{"formula": "Pt2NiGe4(11-20) surface", "sg": "#166", "case": "9.8 Å film", "xc": "SOGGA", "remark": "doubtful: it includes the strain energy of another functional's geometry", "surface energy per unit area [J/m^2]": 1.2}
{"formula": "HfP2O6F2", "sg": "#164", "case": "atomically thin sheet, 2 layers", "xc": "MGGAC", "calculated band gap [eV]": 5.9}